DFT results

At the LAK + Boltzmann transport level, S-covered hcp Ru(10-10), coverage of one S atom per surface cell (terminated with the top layer 0.78 Å above the second layer, surface cell area 92 Å²) (remark: the same calculation in r2SCAN missed its lab check) shows a diffuseness 1 - p of electron scattering (share of drift momentum lost, 0 if specular) of 0.651, an added resistivity times thickness per surface of a thick film (averaged over current directions) of 4.40 μΩ cm nm, an added resistivity times thickness per surface of a thick film (current along [1-210]) of 5.45 μΩ cm nm, an added resistivity times thickness per surface of a thick film (current along [0001]) of 3.34 μΩ cm nm, a diffuse-scattering cross-section per defect of 17.9 Å² and a rise in resistivity times thickness over the clean surface's, scaled to one defect per nm² of 1.21 μΩ cm nm.

At the LAK on r²SCAN geometries level, a Ga atom (bonded to 4 O; 3.53 Å from the defect) at an O vacancy (charge 0; the missing O was bonded to 2 In, 1 Ga and 1 Zn; nearest metals Ga at 1.7 Å, Zn at 1.7 Å, In at 2.5 Å, In at 3.0 Å and Ga at 3.5 Å) in amorphous In-Ga-Zn oxide (In:Ga:Zn = 5:1:3) (remark: such values missed their lab check; a learned potential made the glass) shows a quadrupole coupling C_Q of ⁷¹Ga of -19.6 MHz.

At the RPBE//r²SCAN+rVV10 level, the etch step SF6(g) → 3 F (each on 1 Si) + SF3 (on 1 Si) (SF6 breaking its S-F bond) on clean Si(100)-p(2×2) with buckled dimers (periodic surface cell, 1.18 nm² in area) (remark: not checked against measurements) shows an adsorption energy before reaction (negative if bound) of 0.15 eV and a reaction energy (from the separated reactants to the product) of -7.85 eV.

At the harmonic transition-state theory on optB88-vdW//rev-vdW-DF2 level, adsorbed Si3H8 + adsorbed Br → adsorbed SiH3SiH2SiH2 + adsorbed HBr on Si-terminated tetragonal WSi2(112) (remark: the same calculation in rev-vdW-DF2 missed its lab check on barriers) shows a log10 of the forward rate constant in s⁻¹ (200 °C, per site at unit coverages) of -1.9, a log10 of the forward rate constant in s⁻¹ (300 °C, per site at unit coverages) of 0.6, a log10 of the forward rate constant in s⁻¹ (400 °C, per site at unit coverages) of 2.3 and a log10 of the backward rate constant in s⁻¹ (300 °C, per site at unit coverages) of 6.3.

At the HSE06-D3(BJ)//r²SCAN+rVV10 level, the reaction SiH3(g) + Cl* → SiH3Cl(g) (abstraction by a radical) at a surface Ge atom on Ge(111) surface covered with adsorbed chlorine (slab model with a 1.25 nm² lateral cell) (remark: r2SCAN+rVV10 missed its lab check on barriers) shows an activation barrier (from the adsorbed state) of 0.14 eV and a transition-state energy (relative to the separated reactants) of -0.05 eV.

At the RPBE//rev-vdW-DF2 level, OC(O)CFO_ads on copper (111) (remark: the same calculation in rev-vdW-DF2 missed its lab check) shows a formation energy (against H2O(g), CH4(g), HF(g) and H2(g)) of 5.16 eV.

According to HSE06 on r²SCAN geometries, glide by [0001] on the (10-10) slip plane of zinc oxide (space group P63mc) (d = 1.87 Å between the atomic planes on either side of the cut) (remark: not checked against measurements; a relaxation didn't converge; the crystal came apart on this path, so it's no barrier to slip) has a unstable stacking fault energy (relaxed only along the normal) of 2376 mJ/m².

According to optB88-vdW//rev-vdW-DF2, AlCl adlayer on Al-terminated Al3Ti(110) (slab area 1.4 × 10⁻¹⁴ cm² per cell) (remark: not checked against measurements; the surface itself rearranges) has a mean adsorption energy per adsorbate (negative if bound) (8.6 per nm²) of -1.82 eV and a mean adsorption energy per adsorbate (negative if bound) (11.4 per nm²) of -1.60 eV.

According to RPBE ΔSCF on r²SCAN+rVV10 geometries, a surface W atom (bonded to 10 W, and to 3 C of the adsorbate; 0.1 Å above the adsorbate-free surface's top heavy atom) beside reacted PhSH (split into C6H5S (on W) and H (on W)) on clean W(110) (adsorbed at an areal density of 0.88/nm²) (remark: its lab check passed, but had no case like this; other products may be lower) has a core-level W 4f7/2 binding energy (from the Fermi level, calibrated to one measured line) of 31.27 eV and a core-level W 4f7/2 binding-energy shift (relative to the substrate's own line) of -0.12 eV.

According to transition-state theory with Eckart tunneling on r²SCAN-D4//ωB97X-D3(BJ), the gas-phase reaction MoO2I2 + HCOOH → MoO2(HCOO)I + HI (remark: the same calculation in ωB97M-V missed its lab check on rates) has a log10 of the rate constant in cm³ molecule⁻¹ s⁻¹ (100 °C, high-pressure limit) of -21.0, a log10 of the rate constant in cm³ molecule⁻¹ s⁻¹ (200 °C, high-pressure limit) of -19.6, a log10 of the rate constant in cm³ molecule⁻¹ s⁻¹ (300 °C, high-pressure limit) of -18.7 and a log10 of the rate constant in cm³ molecule⁻¹ s⁻¹ (400 °C, high-pressure limit) of -18.0.

At the r²SCAN+rVV10 with HSE06 band edges level, a Cl interstitial in wurtzite cadmium selenide (space group P63mc) (using elemental reference phases for the atomic chemical potentials) (remark: a lower state may be missing; not checked against measurements) shows a formation energy with Fermi level in mid gap of 0.32 eV and a most stable charge with Fermi level in mid gap of -1 e.

According to TASK on r²SCAN geometries, germanium (space group Fd-3m) substitutionally doped with antimony to 8.1×10²⁰ atoms/cm³ (1.85 atomic percent) (periodically doped with neutral impurities, r2SCAN cell parameters from before doping, excluding SOC, CB edge read at the L point) (remark: the same calculation in HSE06 missed its lab check; the sampled k-points may miss some valleys) has a rise of the absorption edge (undoped host with as many electrons in jellium) of 0.564 eV, an optical effective mass (undoped host with as many electrons in jellium) of 0.170 m_e and a unscreened plasma energy (undoped host with as many electrons in jellium) of 2.56 eV.

At the LDA on PBEsol geometries level, OsSi in the amorphous state (liquid-quenched) (remark: not fully relaxed; a learned potential made the glass) shows a density of states at the Fermi level of 0.42 states/(eV atom) and an energy above the Pm-3m crystal of 0.274 eV/atom.

At the binary-encounter-Bethe (BEB) theory on Hartree-Fock orbitals with an ωB97M-V threshold level, gaseous HfEtCl (name: chloro(ethyl)hafnium) (remark: not checked against measurements; Hartree-Fock's electronic state may differ from DFT's; the spin-orbit correction may lower a closed shell slightly too much) shows an electron-impact ionization rate coefficient (Maxwellian electrons, kT = 2 eV) of 1.2e-15 m³/s, an electron-impact ionization rate coefficient (Maxwellian electrons, kT = 3 eV) of 6.3e-15 m³/s, an electron-impact ionization rate coefficient (Maxwellian electrons, kT = 5 eV) of 2.9e-14 m³/s and an electron-impact ionization rate coefficient (Maxwellian electrons, kT = 10 eV) of 1.2e-13 m³/s.

According to r²SCAN, Ni6Si2B (space group P-62m) (r2SCAN-relaxed structure) has a product ρλ of resistivity and mean free path (constant mean free path, along a) of 15.4 ×10⁻¹⁶ Ω m², a product ρλ of resistivity and mean free path (constant mean free path, along c) of 7.54 ×10⁻¹⁶ Ω m² and a product ρλ of resistivity and mean free path (constant mean free path, from the conductivity's mean over directions) of 11.4 ×10⁻¹⁶ Ω m².

According to RPBE, a single Cu adatom on a single pseudomorphic layer of Ru on Mo(110) (remark: not checked against measurements; the added element's arrangement is assumed) has a hopping diffusion barrier in the easiest direction of 0.447 eV, a hopping diffusion barrier in the second easiest direction of 0.447 eV and a barrier for exchange with a surface atom of 0.953 eV.